Calculated properties

cubic Sc3MnS4 in Pm-3m was studied in PBEsol (remark: doubtful: the cell and its end members may not have kept one structure), where its ΔE_mix vs. Fm-3m ScS and Fm-3m MnS equals -14.86 meV per atom.
cubic ScMn3S4 in Pm-3m was studied in HSE06 (remark: not the ground state; doubtful: it includes the strain energy of another functional's geometry), where its ΔE_mix vs. Fm-3m ScS and Fm-3m MnS equals 2.673 meV per atom.